Calculated properties

MgRh2Ge (Fm-3m) by r2SCAN => shear modulus 79 GPa, Young's modulus 208 GPa